DFT results

- β-dialuminum tritelluride [P21/c, no. 14]: r2SCAN+rVV10 bulk modulus K 18 GPa
- CdSbI [P21/m]: r2SCAN+rVV10 shifted to the HSE06 gap computed offset of the absorption onset above the band gap 0.42 eV, lowest photon energy with direct absorption coefficient α_dir ≥ 10 μm⁻¹ 2.48 eV, linear absorption coefficient (direct transitions, 589 nm) 3.4 per μm, photovoltaic efficiency limit of a 0.5 μm film from direct optical transitions 23.3 %
- triclinic NpMoO4(OH)2 [P-1, no. 2]: r2SCAN+U opposite-spin valence band edge below the VBM 1.07 eV, opposite-spin conduction band edge above the CBM 0.65 eV
- YAgO2 [P63/mmc]: HSE computed energy band gap 3.9 eV